Simulation summary

| formula | case | method | remark | ¹⁷O quadrupole coupling constant (C_Q) [MHz] | electric field gradient asymmetry parameter |
|---|---|---|---|---|---|
| a-InGaZnO4 (low density, 5.53 g/cc) | O atom (of a hydroxyl; neighbours Zn at 1.96 Å (which has 5 O), Zn at 2.11 Å (5 O), In at 2.26 Å (5 O); H at 0.974 Å; 0.97 Å from the defect) at interstitial H (charge +1; as a hydroxyl; nearest metals Zn at 2.3 Å, Zn at 2.4 Å, In at 2.5 Å, Ga at 2.7 Å and Ga at 3.4 Å) | r2SCAN meta-GGA | such values missed their lab check; a learned potential made the glass | -5.00 | 0.52 |